Q: What does DD-r²SCANH give for Ni4SnSiO8 [F-43m] (at 2 GPa)?
A: The maximum local spin moment is 1.711 μB.

Task: estimate the DFT-PBEsol result for monoclinic Ge₂S₃SeSn₂ [Cm, no. 8].
Answer: average volume per atom 22.3 Å^3/atom

Task: estimate the DFT (r2SCAN) result for hexagonal AuZn₅ [P-62m, no. 189] (at 10 GPa).
Answer: average volume per atom 13.5 Å^3/atom

Q: What does DFT-PBEsol give for Mg4AsPN6 [Cm]?
A: The average volume per atom is 11.4 Å^3/atom.

Task: estimate the DFT-PBEsol result for tetragonal CaGeSe₄Zn [I-4, no. 82].
Answer: static dielectric constant κ 11.3

Task: estimate the PET-OMat-S (machine-learned potential) result for orthorhombic Au₂Cs₃I [Immm, no. 71] (-3% uniaxial strain along [001], other dimensions held) (remark: without LO-TO splitting).
Answer: highest Γ-point phonon frequency 71 cm^-1

Q: What does hybrid DFT (HSE06) give for trigonal AlAsGa₂P₂ [P-3m1, no. 164] (on the lattice of In2AlP2As)?
A: The lowest q = 0 optical phonon frequency ν_opt (minus sign if imaginary) is -85.44 cm^-1.

Task: estimate the WC result for Nb3Rh [Pm-3n] (+1.5% biaxial strain in the (001) plane, other dimensions held).
Answer: density of states within about 0.2 eV of the Fermi energy 0.791 states/eV per atom

Q: What does DFT (LDA) give for Cs2Mg2CuAgSe4 [C2/m]?
A: The average volume per atom is 27.0 Å^3/atom.

Task: estimate the HSE12s result for rhombohedral Se₆Ti₂Zr [R-3, no. 148] (+4.5% biaxial strain in the (0001) plane, other dimensions held).
Answer: calculated minimum direct band gap 1.066 eV

Q: What does DFT (r2SCAN) give for tetragonal AlGaN₃Sc [I4mm, no. 107] (+1.5% biaxial strain in the (110) plane)?
A: The strain energy Es is 5.302 meV atom⁻¹ and the mean in-plane stress σ∥ (positive = tensile) is 5.737 GPa.

Task: estimate the HISS result for tetragonal Br₂Cl₂CsGeRb [I4mm, no. 107].
Answer: hole effective mass (harmonic mean over directions) 0.182 mₑ and highest zone-center phonon frequency of the computed cell 217.6 cm^-1